DFT results

| Formula | Space group | Case | Method | Result |
|---|---|---|---|---|
| SiSn | P63/mmc, hexagonal | - | GGA-PBEsol | lattice constant a 4.234 Å; lattice constant c 13.79 Å; density 4.554 g/cm³; mean distance to the nearest neighbour 2.467 Å; shortest distance between two atoms other than H 2.342 Å |
| WMoAl10 | P312, trigonal | Cd substitutional on Al (Cd_Al) (site 5 of 5), substituted fraction x = 1/40 | GGA-PBE | lattice constant a 4.931 Å; lattice constant c 8.896 Å; mean distance from the doped site to its 12 nearest neighbours 2.843 Å; change in volume per atom 0.879 % |